ωB97M-V//ωB97X-D3(BJ) predicts that gaseous AlMePh (name: methyl(phenyl)aluminium) has an Al 3p character of the excess-electron orbital in the relaxed anion of 40 %, an Al 3s character of the excess-electron orbital in the relaxed anion of 35 %, a C 2p character of the excess-electron orbital in the relaxed anion of 10 %, a C 2s character of the excess-electron orbital in the relaxed anion of 4 %, a H 1s character of the excess-electron orbital in the relaxed anion of 4 % and a proportion of the added electron's orbital lying outside the occupied shells of the free atoms at the optimized anion geometry of 7 %. HSE06 gives V_O with 2 N substituting for 2 adjacent O, near the amorphous HfO2/amorphous In3GaZn2O8 interface (0.1 angstroms inside the HfO2 (amorphous) from interface 1) (remark: one site in one model; the glass itself may hold the carrier; the defect moves or rebonds away from this site; includes a wider rearrangement of the stack; this method missed its lab check) a (+3/0) charge transition level above the VBM of amorphous In3GaZn2O8 of 1.76 eV. DD-r2SCAN predicts that a phosphorus dopant on a germanium site adjacent to an antimony dopant on a silicon site (P_Ge–Sb_Si) in zinc-blende SiGe (alloy with ordered site occupancies, energetically preferred defect structure taken separately for each charge) (remark: not checked against measurements) has a (0/1+) defect level above the top of the valence band of 0.60 eV, a pressure coefficient of ε(+1/0) − E_V of -5 meV/GPa and a d(E_C − E_T)/dp, +1/0 level of -12 meV/GPa. ωB97M-V/SMD//B3LYP-D4 predicts that the intermediate formed during F⁻-induced Sc–O scission of the Sc2O3 model cluster Sc(OH)2(H2O)-OSc(OH)2(H2O) in water (3 further explicit waters, etchant at 1 mol/L, a path on which the metal first binds the new group; at this point: with the bond whole and a new group other than water on the metal) has a Sc-O Wiberg bond order (bond to the leaving group) of 0.38, an IAO-derived charge of the scandium center of 1.34 e, an IAO charge on the leaving O of -0.88 e and a Wiberg bond index (WBI) for the new Sc-F bond of 0.59. HSE06 predicts that an iron interstitial adjacent to a hydrogen interstitial (Fe_i–H_i) in Si (silicon) (charge 0, spin 3/2, about Cs symmetry, nucleus: Si with 1 H at 1.58 Å, 3 Si at 2.32 to 2.39 Å and 1 Fe at 2.39 Å, 2.39 Å from the atom with the most spin) has a net spin within the atom's Voronoi cell of 0.019 electrons, a site-projected net spin of s character (PAW sphere) of 0.002 electrons, a PAW-sphere p spin population of the atom of 0.007 electrons and a d contribution to the site's PAW-sphere spin magnetisation of -0.002 electrons. r2SCAN+rVV10 gives methoxo(methyl)bis(methylcyclopentadienyl)hafnium adsorbed on a full inhibitor layer of pyridine (bound by pyridine → C5H4N* + ½ H2; 4.7 per nm²) on clean copper (111) surface (1.48 nm² surface unit cell) (remark: not checked against measurements) an E_ads of the molecule (negative = bound) of -0.71 eV. PBE0-D3(BJ)//ωB97X-D3(BJ) gives the VO2 + Cl⁺ + 2e⁻ channel in the electron ionization of gas-phase VO2Cl (remark: not checked against measurements) a thermodynamic threshold (T = 0 K) of 17.14 eV. rev-vdW-DF2 predicts that the dissociation of adsorbed CH3CC into adsorbed CH2CC and H on the Al/Rh-terminated RhAl(110) surface has a carbon-hydrogen distance in the activated complex (bond being broken) of 1.75 Å, a TS imaginary mode frequency with a frozen slab (absolute value) of 570 1/cm, a net Bader charge of the adsorbate at the transition state of -0.97 e and a ZPE correction to E_a,fwd of -0.20 eV. r2SCAN+rVV10 predicts that the reaction N-AlMe2* + NH3 → N-AlMe(NH2)* + CH4 (co-reactant's ligand exchange; following N-H* + AlMe3 → N-AlMe2* + CH4; the grafted Al is bonded to one N and one NH2 of the surface) on NH2/H-terminated AlN(10-10), with one NH2 per surface Al and one H per surface N (surface cell area 0.93 nm²) (remark: this method missed its lab check on barriers; a higher saddle may lie on the way) has an activation barrier relative to the adsorbed state of 1.60 eV, an apparent barrier referenced to separated reactants of 1.21 eV and a ΔE‡_rev (adsorbed products) of 1.94 eV. transition-state theory on optB88-vdW//r2SCAN+rVV10 gives the reaction Ru(chd)(CO)3 → C9H7O3Ru* + H* (by C-H scission, on the surface's metal atoms; Ru(chd)(CO)3 = tricarbonyl(1,3-cyclohexadiene)ruthenium) at a full inhibitor layer of acetylacetone (enol) (bound by Hacac → C5H7O2* + ½ H2; 3.4 per nm²) on pristine TiN(100) (1.78 nm² supercell, gas pressure 10 Pa) (remark: not checked against measurements; from a constrained structure, not a true saddle; its electronic state is in doubt; the final products' energy is unknown; with estimated vibrations) a log10(net TOF / s⁻¹) at 150 °C, without competing reactions of -55.5, a log10(net TOF / s⁻¹) at 250 °C, without competing reactions of -45.3 and a log10(net TOF / s⁻¹) at 350 °C, without competing reactions of -38.3. RPBE at r2SCAN's lattice gives a carbon dopant on an oxygen site (C_O) in corundum (alumina) (charge -1, C2 symmetry, local vibrational mode: the highest of 2) (remark: its lab check passed, but had no case like this) a harmonic frequency ω of 984 1/cm. r2SCAN on r2SCAN+rVV10 geometries gives the reaction Si-O + H2O → Si-OH + H-O of one molecule with one Si-O bond in ordinary-density a-SiO2 constructed with a bond-switching algorithm (attack on Si bonded to 4 O, cleaving one typical 1.62 Å bond to O that bridges 2 Si at 157°) (remark: not checked against measurements; the glass is a bond-switching model) an energy of the pre-reaction complex relative to the gas-phase molecule and the bare glass of -0.21 eV. B2GP-PLYP-D3(BJ)//ωB97X-D3(BJ) predicts that the gas-phase dissociative electron attachment e⁻ + TiH(NHMe)3 → TiH(NHMe)2⁻ + NHMe (remark: not checked against measurements) has a thermodynamic threshold (T = 0 K) of 3.68 eV. r2SCAN+rVV10 predicts that the reaction C6H6N* + H* → aniline at a full inhibitor layer of aniline (bound by aniline + OH* → C6H6N* + H2O; 4.2 per nm²) on amorphous HfO2 with 6.7×10¹⁴ OH/cm² (1.19 nm² surface unit cell) (remark: this method missed its lab check on layers' densities and losses; one patch of a glass that a learned potential made; other bonds change too) has a reaction energy to the separated products of 1.11 eV and an energy cost of desorbing the volatile by-product of 1.49 eV. PBEsol predicts that wurtzite GaN doped with 33.3% Gd on the cation sites ((0001) layer biaxially strained by +2%, one quasi-random Ga32Gd16N48 structure, one polar domain) (remark: the same calculation in r2SCAN+rVV10 missed its lab check) has a piezoelectric strain coefficient d33,f of a clamped thin film, normal to the film plane of 10.19 pm/V. a collision-limit estimate on ωB97M-V//PBE0-D3(BJ) predicts that the gas-phase reaction Ti(NMe2)2(OiPr)2 → Ti(NMe2)2(OiPr) + OiPr (remark: not checked against measurements; unsure, as CCSD(T) disagrees) has an upper bound on log10(k∞/s⁻¹) at 200 °C of -25.6, an upper bound on log10(k∞/s⁻¹) at 300 °C of -17.5 and an upper bound on log10(k∞/s⁻¹) at 400 °C of -11.8. HSE06 on r2SCAN+rVV10 geometries predicts that layered hexagonal (held flat) AlN with Sc on 8.33% of the cation sites (clamped to the wurtzite phase's (0001) plane at +1% biaxial strain, one quasi-random Al44Sc4N48 cell) (remark: this method missed its lab check) has a theoretical band-gap energy (counting any defect levels) of 3.87 eV. transition-state theory on r2SCAN+rVV10 predicts that tetrakis(dimethylamido)hafnium adsorbed on a full inhibitor layer of butanal (bound by butanal → C4H7O* + ½ H2; 4.0 per nm²) on clean tungsten (110) surface (1.48 nm² surface unit cell) (remark: not checked against measurements; with estimated vibrations) has a decadic logarithm of the molecular desorption rate constant in s⁻¹ at 150 °C of 11.9. rev-vdW-DF2 predicts that the RuAl(100) surface reaction of H2O* with O* to yield 2 OH* (terminating layer Al) (remark: not checked against measurements) has a reaction energy E_rxn, non-interacting separate adsorbates of -1.03 eV. ωB97M-V//ωB97X-D3(BJ) gives gaseous SiHClI (name: chloroiodosilyl radical) (remark: not checked against measurements) an IP_vert of 8.44 eV, a vertical electron affinity of 1.75 eV, an adiabatic electron affinity (EA_a) of 2.68 eV and a first VDE of the corresponding monoanion of 3.27 eV. HSE06 band edges on the r2SCAN+rVV10 line-up gives a polar orthorhombic ZrO2(111) thin film (space group Pca2_1) with nickel (111) top and bottom electrodes shorted together (thickness 6 cation planes, fcc-Ni strained in plane to the ferroelectric, atomically sharp interfaces, monodomain, polarization with respect to the cubic fluorite phase) (remark: this method missed its lab check) an electron injection barrier at the electrode from which the polarization points away of 1.79 eV, an electron Schottky barrier height with polarization pointing toward the interface of 1.90 eV, a hole SBH at the interface on the tail side of the polarization vector of 3.73 eV and a hole injection barrier at the electrode to which the polarization points of 3.62 eV. ωB97M-V//ωB97X-D3(BJ) predicts that gaseous RuH2Cl (name: chlorodihydridoruthenium) (remark: not checked against measurements) has a first VDE of the corresponding monoanion of 2.51 eV. r2SCAN on r2SCAN+rVV10 geometries predicts that an O atom (bonded to H and C, and to Ru of the surface) of intact adsorbed iPrOH on adsorbate-free Ru(0001) (surface concentration Γ = 0.99 nm⁻²) has a Bader effective charge of oxygen in the ground state of -1.18 e, a Bader charge of O with the core hole (hole charge included) of -0.83 e and a Bader electron gain ΔN of the adsorbate in response to core ionization (overestimates the transferred charge) of 0.44. optB88-vdW//rev-vdW-DF2 predicts that Ta((CH3)3CN)N adsorbed on N-terminated ε-TaN(10-11) (remark: the same calculation in rev-vdW-DF2 missed its lab check) has a ΔE_form (ref. Ta(s), CH4(g), NH3(g), H2(g)) of 0.02 eV.